When Ir_{Ta} in TaLaBa2O6 [R-3, No. 148] (1/4 substitution) is calculated with r2SCAN+D3(BJ)-ATM, the net spin moment of the cell is 2 μB and the largest spin moment on one atom is 1.017 μB.

When F_{B} in AlB2-type MgB2 (1/48 substitution) is calculated with DFT-PBEsol, the density of states within about 0.4 eV of the Fermi level is 0.186 states/eV per atom.

When a (110)-oriented film of Al4Ga2Ba (film thickness ~9 Å, plane indexed on the ordered lattice, Si replacing the outermost Ga atoms) is calculated with DFT-PBEsol (remark: doubtful), the density of states within about 0.2 eV of the Fermi level is 0.274 states/eV per atom.

When Te_{As} (site 5 of 5) in Al3In5P3As5 [Pm, No. 6] (1/10 substitution) is calculated with DFT (LDA) (remark: doubtful: it includes the strain energy of another functional's geometry), the substitution energy is 0.82 eV.